DFT results

## chalcopyrite ZnSnP2 in I-42d, (110) surface, 7.9 Å film
HSE06@PBE results
CBM depth below vacuum: 4.28 eV
experiment: ZnSnP2 (chalcopyrite, I-42d): electron affinity = 4.25 eV